With harmonic transition-state theory on r2SCAN+rVV10//rev-vdW-DF2, we obtain for the reaction TiF4* + AlI3* → AlFI3* + TiF3* on Al-terminated Al3Ti(110) (remark: the same calculation in rev-vdW-DF2 missed its lab check on barriers; only an estimate, as no saddle converged; further bonds break past the saddle) a log₁₀(k_1/s⁻¹), forward step, per site with θ = 1 for each adsorbed reactant, T = 200 °C of -14.2, a log₁₀(k_1/s⁻¹), forward step, per site with θ = 1 for each adsorbed reactant, T = 300 °C of -9.4 and a log₁₀(k_1/s⁻¹), forward step, per site with θ = 1 for each adsorbed reactant, T = 400 °C of -6.0.
Calculations on the Langmuir–Hinshelwood step H₂O* + Cl* → HCl* + OH* on the (111) surface of Rh precovered with 6.0 Cl per nm² (cell cross-section 1.01 nm^2) with harmonic transition-state theory on r2SCAN+rVV10//rev-vdW-DF2 (remark: the same calculation in rev-vdW-DF2 missed its lab check on clean surfaces' barriers; the barrier may be too high, as the path starts above the reactants' lowest state; the slab's lower magnetic state isn't used) yield a log₁₀(k_1/s⁻¹), forward step, per site with θ = 1 for each adsorbed reactant, T = 200 °C of -3.1, a log₁₀(k_1/s⁻¹), forward step, per site with θ = 1 for each adsorbed reactant, T = 300 °C of -0.2, a log₁₀(k_1/s⁻¹), forward step, per site with θ = 1 for each adsorbed reactant, T = 400 °C of 1.8 and a 300 °C reverse rate constant per site at unit coverages, log10(k/s⁻¹) of 11.0.
With harmonic transition-state theory on rev-vdW-DF2, we obtain for the elementary step CH₃OH* → CH₂OH* + H* over Ru(0001) in the presence of 1.3 adsorbed PhEt molecules per nm² (1.59 nm² cell, PhEt: ethylbenzene) (remark: this method missed its lab check on clean surfaces' barriers) a lg(k_fwd/s⁻¹) at 200 °C of 5.6, a lg(k_fwd/s⁻¹) at 300 °C of 6.7, a lg(k_fwd/s⁻¹) at 400 °C of 7.5 and a 300 °C reverse rate constant per site at unit coverages, log10(k/s⁻¹) of 4.1.
With harmonic transition-state theory on r2SCAN+rVV10//rev-vdW-DF2, we obtain for the surface reaction SiH₂OH_ads → SiHOH_ads + H_ads on single-crystal Mo(321) (remark: the same calculation in rev-vdW-DF2 missed its lab check on barriers) a lg(k_fwd/s⁻¹) at 200 °C of 12.9, a lg(k_fwd/s⁻¹) at 300 °C of 12.9, a lg(k_fwd/s⁻¹) at 400 °C of 13.0 and a 300 °C reverse rate constant per site at unit coverages, log10(k/s⁻¹) of 8.6.
With harmonic transition-state theory on rev-vdW-DF2, we obtain for BBB* → B2* + B* on the Si-terminated tetragonal MoSi₂(112) surface (remark: this method missed its lab check on barriers; the saddle has no imaginary mode on a rigid slab; the surface itself rearranges; the barrier may be too low, as DFT didn't follow the whole path) a lg(k_fwd/s⁻¹) at 200 °C of 0.9, a lg(k_fwd/s⁻¹) at 300 °C of 3.0 and a lg(k_fwd/s⁻¹) at 400 °C of 4.5.
With harmonic transition-state theory on r2SCAN+rVV10//rev-vdW-DF2, we obtain for the reaction CH3CHCH* → CH2CHCH* + H* on Cu(111) (remark: the same calculation in rev-vdW-DF2 missed its lab check on barriers) a lg(k_fwd/s⁻¹) at 200 °C of 2.3, a lg(k_fwd/s⁻¹) at 300 °C of 4.1, a lg(k_fwd/s⁻¹) at 400 °C of 5.3 and a 300 °C reverse rate constant per site at unit coverages, log10(k/s⁻¹) of 6.1.
With harmonic transition-state theory on rev-vdW-DF2, we obtain for cyclo[C(CH₃)(SiCl₂)CHCHCHCH]* decomposition to adsorbed methylcyclopentadienyl and SiCl₂* over Si-terminated PtSi(011) (indexed with b < a < c) (remark: this method missed its lab check on barriers; a much lower path may exist) a lg(k_fwd/s⁻¹) at 200 °C of -1.4, a lg(k_fwd/s⁻¹) at 300 °C of 1.4, a lg(k_fwd/s⁻¹) at 400 °C of 3.3 and a 300 °C reverse rate constant per site at unit coverages, log10(k/s⁻¹) of 3.5.
Calculations on the surface reaction cyclo[CCHCHCHCH]* → cyclo[CCCHCHCH]* + H* on a δ-Ni₂Si(100) surface terminated by Ni (axes chosen so that b < a < c) with harmonic transition-state theory on r2SCAN+rVV10//rev-vdW-DF2 (remark: the same calculation in rev-vdW-DF2 missed its lab check on barriers) yield a lg(k_fwd/s⁻¹) at 200 °C of 6.1, a lg(k_fwd/s⁻¹) at 300 °C of 7.4, a lg(k_fwd/s⁻¹) at 400 °C of 8.4 and a 300 °C reverse rate constant per site at unit coverages, log10(k/s⁻¹) of 7.9.